First-principles data

* YCeRb2S4 [P2/m]: r²SCAN+rVV10 n(S 3p) per atom summed over filled states 4.9, band center ε_3p − E_VBM of occupied S states -3.21 eV
* lanthanum hexaferrite (LaFe12O19) [P63/mmc]: r²SCAN+U n(La 5d) per atom summed over filled states 1.1, band center ε_5d − E_VBM of occupied La states -4.38 eV, n(La 4f) per atom summed over filled states 0.2, band center ε_4f − E_VBM of occupied La states -3.48 eV, n(Fe 3d) per atom summed over filled states 5.7, band center ε_3d − E_VBM of occupied Fe states -6.70 eV
* Sc6SiAs2Se3 [C2/m]: r²SCAN n(Sc 3d) per atom summed over filled states 1.8, mean energy of the filled scandium 3d states measured from the Fermi level -3.10 eV, n(Si 3p) per atom summed over filled states 3.4, mean energy of the filled silicon 3p states measured from the Fermi level -2.16 eV, n(As 4s) per atom summed over filled states 1.6, mean energy of the filled arsenic 4s states measured from the Fermi level -11.56 eV
* Fe3MnW2 [R-3m]: r²SCAN n(W 5d) per atom summed over filled states 5.1, mean energy of the filled tungsten 5d states measured from the Fermi level -2.64 eV, n(Mn 3d) per atom summed over filled states 5.7, mean energy of the filled manganese 3d states measured from the Fermi level -2.76 eV, n(Fe 3d) per atom summed over filled states 6.7, mean energy of the filled iron 3d states measured from the Fermi level -2.89 eV
* La2Ir3Al9 [Cmcm]: r²SCAN n(Al 3p) per atom summed over filled states 2.1, mean energy of the filled aluminum 3p states measured from the Fermi level -3.47 eV
* CaTlPS4 [P21/m]: r²SCAN+rVV10 n(Tl 6s) per atom summed over filled states 1.9, band center ε_6s − E_VBM of occupied Tl states -3.61 eV, n(Tl 6p) per atom summed over filled states 0.9, n(P 3p) per atom summed over filled states 2.8, n(S 3p) per atom summed over filled states 4.7, band center ε_3p − E_VBM of occupied S states -2.01 eV
* InPdTi [Cmcm]: r²SCAN n(In 5p) per atom summed over filled states 2.5, mean energy of the filled indium 5p states measured from the Fermi level -3.22 eV
* C6H8Mn3O10P2 [P21/c]: r²SCAN+rVV10 n(P 3p) per atom summed over filled states 1.1, band center ε_3p − E_VBM of occupied P states -7.35 eV, n(O 2p) per atom summed over filled states 5.0, band center ε_2p − E_VBM of occupied O states -5.27 eV
* SnRu3Hf2 [P4/mmm]: r²SCAN n(Sn 5p) per atom summed over filled states 2.6, mean energy of the filled tin 5p states measured from the Fermi level -4.80 eV
* UTlLiTe3 [Cmcm]: r²SCAN+rVV10 n(Tl 6s) per atom summed over filled states 1.9, band center ε_6s − E_VBM of occupied Tl states -4.78 eV, n(Tl 6p) per atom summed over filled states 1.0, n(U 6d) per atom summed over filled states 2.5, n(U 5f) per atom summed over filled states 2.9, band center ε_5f − E_VBM of occupied U states -0.60 eV
* TiFeSn [Pnma]: r²SCAN n(Sn 5p) per atom summed over filled states 3.3, mean energy of the filled tin 5p states measured from the Fermi level -3.64 eV
* RaSe2F10 [C2/c]: r²SCAN+rVV10 n(Se 4p) per atom summed over filled states 1.7, band center ε_4p − E_VBM of occupied Se states -5.35 eV, n(F 2p) per atom summed over filled states 5.5, band center ε_2p − E_VBM of occupied F states -2.79 eV
* gadolinium oxyorthosilicate (Gd2SiO5) [P21/c]: r²SCAN n(Gd 5d) per atom summed over filled states 1.1, band center ε_5d − E_VBM of occupied Gd states -2.45 eV, n(Gd 4f) per atom summed over filled states 7.1, band center ε_4f − E_VBM of occupied Gd states -2.14 eV, n(Si 3p) per atom summed over filled states 0.9, band center ε_3p − E_VBM of occupied Si states -3.86 eV
* SrBiO5As [P-1]: r²SCAN n(Bi 6s) per atom summed over filled states 1.7, band center ε_6s − E_VBM of occupied Bi states -7.88 eV, n(Bi 6p) per atom summed over filled states 1.4, band center ε_6p − E_VBM of occupied Bi states -3.23 eV, n(As 4s) per atom summed over filled states 0.5, band center ε_4s − E_VBM of occupied As states -8.34 eV
* ScNb2Mn3 [P4/mmm]: r²SCAN n(Sc 3d) per atom summed over filled states 1.8, mean energy of the filled scandium 3d states measured from the Fermi level -1.53 eV, n(Nb 4d) per atom summed over filled states 4.5, mean energy of the filled niobium 4d states measured from the Fermi level -2.25 eV, n(Mn 3d) per atom summed over filled states 5.6, mean energy of the filled manganese 3d states measured from the Fermi level -2.60 eV
* Ca2Rh3IrSb4 [P-4m2]: r²SCAN n(Sb 5p) per atom summed over filled states 3.5, mean energy of the filled antimony 5p states measured from the Fermi level -4.09 eV
* ordered Cs1.5Na0.5Re3C3N3S4 [Pmna]: r²SCAN n(N 2p) per atom summed over filled states 3.6, band center ε_2p − E_VBM of occupied N states -3.50 eV, n(S 3p) per atom summed over filled states 4.4, band center ε_3p − E_VBM of occupied S states -2.88 eV
* PrCu2Ge2 [I4/mmm]: r²SCAN n(Ge 4p) per atom summed over filled states 3.2, mean energy of the filled germanium 4p states measured from the Fermi level -3.30 eV
* Eu5In2Sb6 [Pbam]: r²SCAN+rVV10 n(Sb 5s) per atom summed over filled states 1.5, mean energy of the filled antimony 5s states measured from the Fermi level -9.43 eV, n(Sb 5p) per atom summed over filled states 3.6, mean energy of the filled antimony 5p states measured from the Fermi level -2.49 eV
* C12H12BIN8Pb [P-1]: r²SCAN+rVV10 n(I 5p) per atom summed over filled states 5.6, band center ε_5p − E_VBM of occupied I states -0.33 eV
* Ti2HfC2 [R-3m]: r²SCAN n(Hf 5d) per atom summed over filled states 2.9, n(Ti 3d) per atom summed over filled states 2.7, mean energy of the filled titanium 3d states measured from the Fermi level -2.00 eV, n(C 2p) per atom summed over filled states 3.4, mean energy of the filled carbon 2p states measured from the Fermi level -3.27 eV
* Rb2EuP4O12 [I-4]: r²SCAN n(Rb 4p) per atom summed over filled states 6.0, band center ε_4p − E_VBM of occupied Rb states -13.37 eV, n(Eu 5d) per atom summed over filled states 0.7, band center ε_5d − E_VBM of occupied Eu states -8.13 eV, n(Eu 4f) per atom summed over filled states 7.0, band center ε_4f − E_VBM of occupied Eu states -0.06 eV
* Cu9Mg2Sm [P63/mmc]: r²SCAN n(Sm 5d) per atom summed over filled states 2.6, mean energy of the filled samarium 5d states measured from the Fermi level -2.82 eV, n(Cu 3d) per atom summed over filled states 9.8, mean energy of the filled copper 3d states measured from the Fermi level -3.19 eV
* Zn3AuAg2 [Fmmm]: r²SCAN n(Ag 4d) per atom summed over filled states 9.9, mean energy of the filled silver 4d states measured from the Fermi level -5.10 eV, n(Au 5d) per atom summed over filled states 9.8, mean energy of the filled gold 5d states measured from the Fermi level -4.95 eV, n(Zn 3d) per atom summed over filled states 10, mean energy of the filled zinc 3d states measured from the Fermi level -7.79 eV
* La4P3O4 [Amm2]: r²SCAN n(La 5d) per atom summed over filled states 1.3, mean energy of the filled lanthanum 5d states measured from the Fermi level -3.68 eV, n(La 4f) per atom summed over filled states 0.2, mean energy of the filled lanthanum 4f states measured from the Fermi level -2.84 eV, n(P 3p) per atom summed over filled states 3.6, mean energy of the filled phosphorus 3p states measured from the Fermi level -2.49 eV
* Zn4Cu2Sc [I4/mmm]: r²SCAN n(Sc 3d) per atom summed over filled states 2.3, mean energy of the filled scandium 3d states measured from the Fermi level -2.06 eV, n(Cu 3d) per atom summed over filled states 9.8, mean energy of the filled copper 3d states measured from the Fermi level -3.25 eV, n(Zn 3d) per atom summed over filled states 10, mean energy of the filled zinc 3d states measured from the Fermi level -7.72 eV
* Ga6GeTe10 [C2]: r²SCAN+rVV10 n(Ga 4s) per atom summed over filled states 1.2, band center ε_4s − E_VBM of occupied Ga states -6.97 eV, n(Ga 4p) per atom summed over filled states 1.9, n(Ge 4s) per atom summed over filled states 1.9, band center ε_4s − E_VBM of occupied Ge states -6.82 eV, n(Ge 4p) per atom summed over filled states 2.0
* Ba6Sb3O [Cmc21]: r²SCAN+rVV10 n(Ba 5p) per atom summed over filled states 5.9, mean energy of the filled barium 5p states measured from the Fermi level -14.47 eV, n(Sb 5s) per atom summed over filled states 1.8, mean energy of the filled antimony 5s states measured from the Fermi level -8.81 eV, n(Sb 5p) per atom summed over filled states 4.8, mean energy of the filled antimony 5p states measured from the Fermi level -1.99 eV
* NiCa2Te4O10Cl2 [P-1]: r²SCAN+U n(Cl 3p) per atom summed over filled states 5.7, band center ε_3p − E_VBM of occupied Cl states -1.51 eV, n(O 2p) per atom summed over filled states 5.1, band center ε_2p − E_VBM of occupied O states -2.84 eV
* Re5Ce12C15 [P-62m]: r²SCAN n(Ce 5d) per atom summed over filled states 2.1, mean energy of the filled cerium 5d states measured from the Fermi level -2.95 eV, n(Ce 4f) per atom summed over filled states 1.1, mean energy of the filled cerium 4f states measured from the Fermi level -0.60 eV, n(Re 5d) per atom summed over filled states 5.6, mean energy of the filled rhenium 5d states measured from the Fermi level -3.24 eV
* IrV2Ti [Ama2]: r²SCAN n(Ti 3d) per atom summed over filled states 3.0, mean energy of the filled titanium 3d states measured from the Fermi level -1.81 eV, n(V 3d) per atom summed over filled states 3.9, mean energy of the filled vanadium 3d states measured from the Fermi level -1.66 eV, n(Ir 5d) per atom summed over filled states 7.9, mean energy of the filled iridium 5d states measured from the Fermi level -3.65 eV
* C30H18N4 [P-1]: r²SCAN+rVV10 n(C 2p) per atom summed over filled states 2.7, band center ε_2p − E_VBM of occupied C states -5.15 eV, n(H 1s) per atom summed over filled states 0.7, band center ε_1s − E_VBM of occupied H states -5.65 eV, n(N 2p) per atom summed over filled states 3.5, band center ε_2p − E_VBM of occupied N states -3.84 eV